Formula, Space group, Case, Theory, DFT-PBE energy gap E_g [eV]
CeOs2B2, #70, compare: elements, PBE, 0.00